DFT results

SrRhGa (space group P4/nmm), +1.5% biaxial strain in the (001) plane by OFR2 → average DOS within approximately ±0.2 eV of the Fermi level 0.263 states/eV per atom, ΔE vs. the undeformed cell 3.462 meV/atom, mean in-plane stress (negative in compression) 1.860 GPa
TaZrC₂ (space group R3m) by HSE → average DOS within approximately ±0.2 eV of the Fermi level 0.386 states/eV per atom, average v_F 4.559 10⁵ m/s
TiNi₅ (space group Cmmm), -3% uniaxial strain along [001], other dimensions held by HSE → average DOS within approximately ±0.2 eV of the Fermi level 0.463 states/eV per atom, ΔE vs. the undeformed cell 9.615 meV/atom, uniaxial stress (+ tensile, − compressive) -9.444 GPa
NbSiAs (space group P4/nmm) by MS1 → average DOS within approximately ±0.2 eV of the Fermi level 0.190 states/eV per atom
Ni4ZnSb (space group C2/m) by HSE → average DOS within approximately ±0.2 eV of the Fermi level 0.407 states/eV per atom
Ir2Ru (space group Immm) by r²SCAN → average DOS within approximately ±0.2 eV of the Fermi level 0.837 states/eV per atom, average v_F 6.208 10⁵ m/s, direction-averaged Drude plasma frequency 9.220 eV, mean ρ_0 × λ over crystal directions 4.528 10⁻¹⁶ Ω m²
SbRh₃ (space group Pm3̄m) by GGA-PBEsol → average DOS within approximately ±0.2 eV of the Fermi level 0.614 states/eV per atom, average v_F 3.130 10⁵ m/s
CaAuAg (space group Imma), on the lattice of CaRhAg by rev-vdW-DF2 → average DOS within approximately ±0.2 eV of the Fermi level 0.573 states/eV per atom